Computed values

Crystal  Space group  System  Theory  Remark  Result  experiment
Hf3Si4C3Ge4  No. 160  -  rVV10  -  atomic volume 17 Å³/atom  -
Cu2Al2Se3Te  C2  -0.8% uniaxial strain along [100]  DFT-PBE  -  atomic volume 24 Å³/atom  -
cubic cadmium monosulfide  No. 216  -  HSE06@PBE  -  calculated VBM–CBM gap 2.0 eV  band gap 2.4 eV (zincblende, 300 K, direct)
CaZnSeTe  No. 156  -  DFT-PBEsol  doubtful  harmonic average of the effective mass of holes over crystal directions 0.265 m0  -
Ti2SiGeN4O2  No. 1  -0.5% biaxial strain in the (001) plane  DFT-PBEsol  -  strain energy E_s 0.462 meV atom⁻¹; mean in-plane normal stress in the tension-positive convention -0.705 GPa  -
germanium carbide  -  ultrathin sheet, +1.6% uniaxial strain along a shortest lattice vector  HSEsol  -  calculated VBM–CBM gap 2.8 eV  -
WGeSi  No. 12  +1.2% biaxial strain in the (010) plane  DFT-r2SCAN  -  maximum first-shell bond length around germanium 2.823 Å; strain along the (010) plane normal -0.599 %  -
Rb3Sb2Cl9  P321  -  DFT-PBEsol  -  lowest zone-center optical phonon frequency (negative if imaginary) -30.98 cm-1; orientationally averaged electronic relative permittivity ε_r,∞ 3.577; polarization-averaged long-wavelength refractive index 1.891; birefringence Δn (n_e − n_o) -0.008  -